Simulation summary

At the GGA-PBEsol level, Cu₁₀Hg₂S₁₃Sb₄ (I4̄2m) (under biaxial strain of +2% in the (001) plane) (remark: doubtful: the gap is so narrow that the bands may be crossed or inverted) shows a calculated band gap of 0.11 eV. At the GGA-PBE level, N₈Nb₄Ta₃Zr (P3m1) (under biaxial strain of -0.5% in the (0001) plane) shows a calculated band gap of 0.00 eV. At the AM05 level, BiNbO₆Sr₂ (Amm2) shows a calculated band gap of 3.38 eV. According to r²SCAN+D3(BJ), Al₄GaInSb₆ (P3m1) has a calculated band gap of 0.49 eV.